DFT results

DFT-PBEsol run on Cs2GeF2Cl4 (space group I4/mmm), at 4 GPa finished: low-frequency dielectric constant = 5.5
MACE-MPA-0 (machine-learned potential) run on zinc-blende MgSe (space group F-43m), +1.2% biaxial strain in the (111) plane finished: mean atomic volume = 27.5 A^3/atom
SG4 run on ScZr2ZnN (space group P4/mmm) finished: average DOS within approximately ±0.2 eV of the Fermi level = 0.452 states/eV per atom, arithmetic mean of the Voigt and Reuss shear moduli = 93.42 GPa, modulus of elasticity (Hill average) = 229.5 GPa, second-order elastic constant C11 = 310.9 GPa, second-order elastic constant C12 = 74.10 GPa, second-order elastic constant C13 = 60.64 GPa
hybrid DFT (HSE06) run on KNO2 (space group Imm2) finished: formation energy per atom = -0.93 eV/atom [experiment: KNO2 (orthorhombic): formation enthalpy = -369.82 kJ/mol (298.15 K)]